Formula	Symmetry	Case	Method	Remark	Result
Si	I4/mmm, tetragonal	-	rVV10	-	D(E) averaged from about 0.2 eV below to about 0.2 eV above E_F 0.420 states/eV per atom
Sn6SiC	P3m1, trigonal	-	LDA+SOC	-	D(E) averaged from about 0.2 eV below to about 0.2 eV above E_F 0.285 states/eV per atom
TaNbPd3	P4mm	on the lattice of TaNbNi3	DFT (r2SCAN)	-	D(E) averaged from about 0.2 eV below to about 0.2 eV above E_F 0.595 states/eV per atom
Ni4In3Sn3	P3m1, trigonal	-	DFT (LDA)	doubtful	D(E) averaged from about 0.2 eV below to about 0.2 eV above E_F 0.432 states/eV per atom
Ge5Si4C	Imm2	+0.5% biaxial strain in the (001) plane	DFT (PBEsol)	-	D(E) averaged from about 0.2 eV below to about 0.2 eV above E_F 0.128 states/eV per atom; total energy per atom referenced to zero strain 0.450 meV atom⁻¹; direction-averaged in-plane stress σ_ip (positive for tension) 0.782 GPa
V4WC4N	R-3m, rhombohedral	-	r2SCAN+rVV10	-	D(E) averaged from about 0.2 eV below to about 0.2 eV above E_F 0.496 states/eV per atom
V3Ag	Pm-3m, cubic	at 7.5 GPa	LDA (VWN)	-	D(E) averaged from about 0.2 eV below to about 0.2 eV above E_F 1.622 states/eV per atom; avg. Fermi velocity v_F 2.493 10⁵ m/s
La2YBiTe2	Imm2	-2.4% uniaxial strain along [001]	DFT (r2SCAN)	-	D(E) averaged from about 0.2 eV below to about 0.2 eV above E_F 0.542 states/eV per atom; total energy per atom referenced to zero strain 3.372 meV atom⁻¹; uniaxial normal stress (compression negative) -1.324 GPa
Pd5Hg	C2/m, monoclinic	-	DFT (PBEsol)	-	D(E) averaged from about 0.2 eV below to about 0.2 eV above E_F 1.419 states/eV per atom
Co2NiSn	P4/mmm, tetragonal	-	hybrid DFT (HSE06)	-	D(E) averaged from about 0.2 eV below to about 0.2 eV above E_F 0.331 states/eV per atom; spin polarisation near the Fermi level 1.82 %; largest local magnetic moment (spin contribution) 1.823 μ_B
AuSbS	C2/m, monoclinic	-	rMGGAC	-	D(E) averaged from about 0.2 eV below to about 0.2 eV above E_F 0.210 states/eV per atom
Nb2Ta5	R-3m	on the lattice of Nb2W5	optPBE-vdW	-	D(E) averaged from about 0.2 eV below to about 0.2 eV above E_F 1.287 states/eV per atom
V4AlSn	I422, tetragonal	on the lattice of Ta4AlSn	hybrid DFT (HSE06)	-	D(E) averaged from about 0.2 eV below to about 0.2 eV above E_F 0.447 states/eV per atom; Hill shear modulus 47.96 GPa; Young's modulus E in the Hill approximation 112.8 GPa; c11 108.6 GPa; c12 17.21 GPa; c13 25.77 GPa
Nb3SeS	Cmcm, orthorhombic	-	DFT (LDA)	doubtful	D(E) averaged from about 0.2 eV below to about 0.2 eV above E_F 0.493 states/eV per atom
Ni2Co3Ga	Cmmm, orthorhombic	-	DFT (PBEsol)	-	D(E) averaged from about 0.2 eV below to about 0.2 eV above E_F 1.329 states/eV per atom; spin polarisation near the Fermi level -67.12 %; largest local magnetic moment (spin contribution) 1.522 μ_B
CoSi2	I4/mcm, tetragonal	-	DFT (LDA)	-	D(E) averaged from about 0.2 eV below to about 0.2 eV above E_F 0.348 states/eV per atom
SrNbF6	Fm-3m, cubic	-	SCAN+rVV10	-	D(E) averaged from about 0.2 eV below to about 0.2 eV above E_F 1.798 states/eV per atom
D0a NbNi3	-	-	AM05	-	D(E) averaged from about 0.2 eV below to about 0.2 eV above E_F 0.651 states/eV per atom
Cu3Ag	P63/mmc	-	DFT (PBEsol)	-	D(E) averaged from about 0.2 eV below to about 0.2 eV above E_F 0.325 states/eV per atom
WNi4	I4/m, tetragonal	+1.5% biaxial strain in the (110) plane	DFT (r2SCAN)	-	D(E) averaged from about 0.2 eV below to about 0.2 eV above E_F 0.898 states/eV per atom; total energy per atom referenced to zero strain 5.527 meV atom⁻¹; direction-averaged in-plane stress σ_ip (positive for tension) 5.160 GPa
bcc Sb	-	at 1 GPa	DFT (r2SCAN)	-	D(E) averaged from about 0.2 eV below to about 0.2 eV above E_F 0.584 states/eV per atom; avg. Fermi velocity v_F 14.98 10⁵ m/s
Sc2Nb2Fe2SiGe3	Cm, monoclinic	+1.5% biaxial strain in the (100) plane, other dimensions held	SG4	-	D(E) averaged from about 0.2 eV below to about 0.2 eV above E_F 0.720 states/eV per atom
Hf2ZrGe2	P4/mbm, tetragonal	on the lattice of Hf2VGe2	DFT (PBEsol)	-	D(E) averaged from about 0.2 eV below to about 0.2 eV above E_F 0.707 states/eV per atom; Hill shear modulus 115.2 GPa; Young's modulus E in the Hill approximation 291.3 GPa; c11 401.1 GPa; c12 148.3 GPa; c13 131.8 GPa
CaLa2RhO6	R-3, rhombohedral	-0.75% biaxial strain in the (0001) plane	DFT (r2SCAN)	doubtful: the average over energy may be far from the value at the Fermi level itself, and can even change the other way	D(E) averaged from about 0.2 eV below to about 0.2 eV above E_F 0.493 states/eV per atom